Task: estimate the r2SCAN+rVV10 with HSE06 band edges result for monolayer WSSe stacked on monolayer ZrS2 (remark: this method failed a lab check: barrier for holes).
Answer: valence band offset Ev(ZrS2) − Ev(WSSe) -1.71 eV

Task: estimate the r2SCAN+rVV10 with HSE06 band edges result for monolayer PtSeTe stacked on monolayer GaS (remark: this method failed a lab check: barrier for holes).
Answer: valence band offset Ev(GaS) − Ev(PtSeTe) -2.00 eV

Q: What does r2SCAN+rVV10 with HSE06 band edges give for monolayer ZnPS3 stacked on monolayer In2Se3-oct (remark: this method failed a lab check: barrier for holes)?
A: The valence band offset Ev(In2Se3-oct) − Ev(ZnPS3) is -0.107 eV.

Task: estimate the r2SCAN+rVV10 with HSE06 band edges result for monolayer MoS2 stacked on monolayer PtSe2 (remark: this method failed a lab check: barrier for holes).
Answer: valence band offset Ev(PtSe2) − Ev(MoS2) 0.364 eV

Q: What does r2SCAN+rVV10 with HSE06 band edges give for monolayer SiH stacked on monolayer ZrSSe (remark: unreliable, as it has next to no gap; this method failed a lab check: barrier for holes)?
A: The valence band offset Ev(ZrSSe) − Ev(SiH) is -0.767 eV.

Q: What does r2SCAN+rVV10 with HSE06 band edges give for monolayer SnS2 stacked on monolayer MgAl2S4 (remark: this method failed a lab check: barrier for holes)?
A: The valence band offset Ev(MgAl2S4) − Ev(SnS2) is 1.44 eV.

Q: What does r2SCAN+rVV10 with HSE06 band edges give for monolayer In2Se3-oct stacked on monolayer SnSe2 (remark: this method failed a lab check: barrier for holes)?
A: The valence band offset Ev(SnSe2) − Ev(In2Se3-oct) is 0.376 eV.

Q: What does r2SCAN+rVV10 with HSE06 band edges give for WS2 on PtTe2 (remark: this method failed a lab check: barrier for holes)?
A: The valence band offset Ev(PtTe2) − Ev(WS2) is 1.26 eV.

Task: estimate the r2SCAN+rVV10 with HSE06 band edges result for SnSe2 on SnS2 (remark: this method failed a lab check: barrier for holes).
Answer: valence band offset Ev(SnS2) − Ev(SnSe2) -0.870 eV

Task: estimate the r2SCAN+rVV10 with HSE06 band edges result for monolayer PtTeSe stacked on monolayer ZrS2 (remark: this method failed a lab check: barrier for holes).
Answer: valence band offset Ev(ZrS2) − Ev(PtTeSe) -1.26 eV

Q: What does r2SCAN+rVV10 with HSE06 band edges give for monolayer ZrSSe stacked on monolayer MoS2 (remark: this method failed a lab check: barrier for holes)?
A: The valence band offset Ev(MoS2) − Ev(ZrSSe) is 0.108 eV.

Q: What does r2SCAN+rVV10 with HSE06 band edges give for monolayer ZrSe3 stacked on monolayer SnS2 (remark: this method failed a lab check: barrier for holes)?
A: The valence band offset Ev(SnS2) − Ev(ZrSe3) is -1.55 eV.